RPBE//r2SCAN+rVV10 run on H-saturated 3C-SiC(001) (2×1) surface, neutral B atom on C's site, 1.52 nm² supercell (remark: r2SCAN+rVV10 missed its lab check; a carrier lies partly on the slab's underside) finished: layer-8-to-layer-2 segregation energy, negative if favored = -0.36 eV, segregation energy from the eighth atomic layer to the fourth atomic layer (between the dimer rows) (negative if favourable) = 0.03 eV, segregation energy from the eighth atomic layer to the fourth atomic layer (under a dimer row) (negative if favourable) = 0.23 eV, segregation energy E(L6) − E(L8) = 0.16 eV